At the HSE06 level, a neutral Se vacancy in KCrSeTe (space group R3m) (28-atom cell) shows a theoretical ε(lowest unoccupied) − ε(highest occupied) of 0.000 eV, a total spin moment per cell of 23 Bohr magnetons and a largest local magnetic moment (spin contribution) of 3.643 Bohr magnetons.
According to r²SCAN, Ga_As (q = 0) (site 2 of 4) in Ga4InNAs4 (space group Cm) (30-atom cell) has a theoretical ε(lowest unoccupied) − ε(highest occupied) of 0.161 eV.
According to HSE06, a neutral O vacancy (site 3 of 3) in Sr3IrO6 (space group P21/c) (40-atom cell) (remark: not the ground state) has a theoretical ε(lowest unoccupied) − ε(highest occupied) of 0.344 eV, a total spin moment per cell of 10 Bohr magnetons and a largest local magnetic moment (spin contribution) of 1.474 Bohr magnetons.
According to r²SCAN, Co_Mg in trirutile Bi2MgO6 (1 in 4) (remark: doubtful: the moment doesn't fit the electron count, so bands are partly filled on this k-mesh) has a theoretical ε(lowest unoccupied) − ε(highest occupied) of 0.000 eV.
At the MN15-L level, Hg2SnGeAs4 (space group I-4) shows a theoretical ε(lowest unoccupied) − ε(highest occupied) of 0.023 eV.
At the HSE06 level, Nb2Ti2SrO6 (space group P4/mmm) shows a theoretical ε(lowest unoccupied) − ε(highest occupied) of 0.146 eV.
At the r2SCAN+rVV10 level, SnCd2S2Se (space group P3m1) shows a theoretical ε(lowest unoccupied) − ε(highest occupied) of 0.054 eV.
According to HSE06, Va_In (q = 0) (site 5 of 5) in GaIn5P5Sb (space group Pmm2) (24-atom cell) (remark: doubtful: the moment doesn't fit the electron count, so bands are partly filled on this k-mesh) has a theoretical ε(lowest unoccupied) − ε(highest occupied) of 0.000 eV, a total spin moment per cell of 1.75 Bohr magnetons, a largest local magnetic moment (spin contribution) of 0.400 Bohr magnetons and a theoretical largest gap near E_F of 0.218 eV.
At the rVV10 level, Sc_Mo (site 3 of 4) in ordered W0.2Mo0.8S1.6Se0.4 (space group Cm) (1 in 12) (remark: doubtful: it relaxed to a cell whose proportions differ from the given one's by over 8%) shows a theoretical ε(lowest unoccupied) − ε(highest occupied) of 0.000 eV.
At the HSE06 level, Al3NPAs (space group P1) shows a theoretical ε(lowest unoccupied) − ε(highest occupied) of 0.138 eV.
According to SG4, Ge_In (site 2 of 2) in ordered In0.5Ga0.5As0.25Sb0.75 (space group Pm) (1 in 8) has a theoretical ε(lowest unoccupied) − ε(highest occupied) of 0.000 eV.
According to WC, Fe_Si in tetragonal silicon disulfide (space group I-42d) (6.25% Fe) has a theoretical ε(lowest unoccupied) − ε(highest occupied) of 0.434 eV.
At the r2SCAN0 level, a neutral Al vacancy in Li2TlAlSe4 (space group I-4) (40-atom cell) shows a theoretical ε(lowest unoccupied) − ε(highest occupied) of 2.020 eV, a total spin moment per cell of 1 Bohr magnetons and a largest local magnetic moment (spin contribution) of 0.326 Bohr magnetons.
At the r2SCAN+rVV10 level, Pd_Cu in stannite CZTSe (1 in 8) shows a theoretical ε(lowest unoccupied) − ε(highest occupied) of 0.000 eV.
According to HSEsol, Va_As (q = 0) (site 7 of 8) in ordered In0.875Al0.125As (space group R3m) (48-atom cell) has a theoretical ε(lowest unoccupied) − ε(highest occupied) of 0.000 eV and a largest local magnetic moment (spin contribution) of 0.084 Bohr magnetons.
According to GGA-PBEsol, Va_Sn (q = 0) in Sn2Si5CGe6 (space group P1) (42-atom cell) has a theoretical ε(lowest unoccupied) − ε(highest occupied) of 0.000 eV and a theoretical largest gap near E_F of 0.218 eV.
According to vdW-DF2, Zr_Cd in chalcopyrite cadmium silicon arsenide (1 in 8) (remark: doubtful: the moment doesn't fit the electron count, so bands are partly filled on this k-mesh) has a theoretical ε(lowest unoccupied) − ε(highest occupied) of 0.000 eV.
According to HISS, Al_Ta in Ta2SrBa3O9 (space group P-3m1) (1 in 4) has a theoretical ε(lowest unoccupied) − ε(highest occupied) of 2.636 eV, a total spin moment per cell of 2 Bohr magnetons and a largest local magnetic moment (spin contribution) of 0.618 Bohr magnetons.
According to optB88-vdW, Y2CS (space group R-3m) has a theoretical ε(lowest unoccupied) − ε(highest occupied) of 0.000 eV.
According to HSE06, a neutral Ga vacancy (site 3 of 4) in Ga8NAs7 (space group R3) (32-atom cell) has a theoretical ε(lowest unoccupied) − ε(highest occupied) of 0.000 eV.
According to LDA, Ru_Ti in half-Heusler PtTiGe (1 in 8) (remark: doubtful: the moment doesn't fit the electron count, so bands are partly filled on this k-mesh) has a theoretical ε(lowest unoccupied) − ε(highest occupied) of 0.000 eV.
At the optB86b-vdW level, Zn_Cd (q = 0) (site 3 of 4) in Zn2Cd4Se5Te (space group P3m1) (36-atom cell) shows a theoretical ε(lowest unoccupied) − ε(highest occupied) of 0.035 eV.
At the HSE06+D3(BJ) level, Va_Sb (q = 0) (site 2 of 3) in Sb3Te2S (space group P-3m1) (48-atom cell) shows a theoretical ε(lowest unoccupied) − ε(highest occupied) of 0.000 eV.
According to HSE06, Bi_Ge in 2H-germanium (1 in 48) has a theoretical ε(lowest unoccupied) − ε(highest occupied) of 0.000 eV.
According to r2SCAN50, P substituting for O in CaO (space group P63/mmc) (1 in 16) has a theoretical ε(lowest unoccupied) − ε(highest occupied) of 4.437 eV, a total spin moment per cell of 1 Bohr magnetons and a largest local magnetic moment (spin contribution) of 0.371 Bohr magnetons.
According to GGA-PBEsol, Va_Te (q = 0) (next to 3 Hg and 1 Zn) in ordered Hg0.25Zn0.75S0.25Te0.75 (space group P3m1) (32-atom cell) has a theoretical ε(lowest unoccupied) − ε(highest occupied) of 0.073 eV and a theoretical largest gap near E_F of 0.319 eV.
According to LDA, BiGaZn (space group F-43m) has a theoretical ε(lowest unoccupied) − ε(highest occupied) of 0.000 eV.
According to GGA-PBEsol, Zn4Cd2Be6Te11Br (space group Cm) (middle pair) has a theoretical ε(lowest unoccupied) − ε(highest occupied) of 0.825 eV.
At the LDA level, Ni substituting for In in wurtzite InP (space group P63mc) (1 in 18) shows a theoretical ε(lowest unoccupied) − ε(highest occupied) of 0.000 eV.
At the B3PW91 level, Br_O (site 1 of 4) in VTaO5 (space group Pnma) (1 in 20) shows a theoretical ε(lowest unoccupied) − ε(highest occupied) of 1.748 eV, a total spin moment per cell of 1 Bohr magnetons and a largest local magnetic moment (spin contribution) of 0.857 Bohr magnetons.
At the DD-RSH-CAM level, a neutral Cl interstitial in CsRbK2Cl4 (space group P2/m) (32-atom cell) shows a theoretical ε(lowest unoccupied) − ε(highest occupied) of 4.719 eV, a total spin moment per cell of 1 Bohr magnetons and a largest local magnetic moment (spin contribution) of 0.605 Bohr magnetons.
According to DD-PBE0, Re_Ge in pyrite-type GeN2 (1 in 8) has a theoretical ε(lowest unoccupied) − ε(highest occupied) of 1.129 eV, a total spin moment per cell of 3 Bohr magnetons and a largest local magnetic moment (spin contribution) of 1.685 Bohr magnetons.